Computed values

Crystal  Space group  Theory  K$_{0}$ [GPa]
MgNi2F6  P42/mnm  r2SCAN+U  118
spinel MgDy$_{2}$S$_{4}$  -  DFT (r2SCAN)  68
In4Sb3P  Pmm2  r2SCAN+rVV10  50
ThTb$_{3}$N$_{4}$  Cmmm, orthorhombic  DFT (r2SCAN)  174
orthorhombic perovskite GaTbO$_{3}$  -  r2SCAN+U  202
LaSiO$_{3}$F  P-62c, hexagonal  DFT (r2SCAN)  113
Ti$_{2}$BaAs$_{2}$O  P4/mmm, tetragonal  DFT (r2SCAN)  81
PtTe  P4$_{2}$/mmc, tetragonal  DFT (r2SCAN)  95
ScSbSe$_{2}$  R-3m, rhombohedral  r2SCAN+rVV10  57
pyrite-type RhO$_{2}$  -  DFT (r2SCAN)  286
Sn$_{2}$MgCaAs$_{4}$  I-4, tetragonal  r2SCAN+rVV10  48
B20 RuGe  -  DFT (r2SCAN)  187
half-Heusler SnCuMg  -  DFT-PBEsol  73
Zr2AlN  Cmcm  DFT (r2SCAN)  156
Al$_{4}$Co$_{5}$Fe  R-3m, rhombohedral  DFT (r2SCAN)  184
Fe$_{3}$Si  Pm-3n, cubic  DFT (r2SCAN)  178
TaLiO$_{2}$  P6$_{3}$/mmc, hexagonal  r2SCAN+rVV10  181
TiCrLaCaO$_{6}$  P2$_{1}$, monoclinic  r2SCAN+U  189
In$_{14}$AgMg  P4/mmm, tetragonal  DFT (r2SCAN)  45
wurtzite-stannite HgAg$_{2}$GeS$_{4}$  -  r2SCAN+rVV10  62
Nb2CoGa3  P63/mmc  DFT (r2SCAN)  173
KCu5V3O13  P-1  r2SCAN+U  93
Fe2Co3Al  Cmmm  DFT (r2SCAN)  205
SnGaTi$_{4}$  P-6m2, hexagonal  DFT (r2SCAN)  120
MnCu$_{4}$Te$_{4}$  C2/m, monoclinic  DFT (r2SCAN)  48
Er$_{2}$K$_{2}$B$_{2}$TeO$_{10}$  P2$_{1}$/c, monoclinic  DFT (r2SCAN)  119
Zn$_{2}$CdMgTe$_{4}$  I-42m, tetragonal  r2SCAN+rVV10  46
Sc$_{2}$SiS  Cmcm, orthorhombic  DFT (r2SCAN)  104
InNiY  P-62m, hexagonal  DFT (r2SCAN)  93
ZnNa$_{2}$Se$_{2}$  Ibam, orthorhombic  r2SCAN+rVV10  32
half-Heusler BiCoHf  -  r2SCAN+rVV10  141
Sc$_{2}$GeO$_{2}$  I4/mmm, tetragonal  r2SCAN+rVV10  86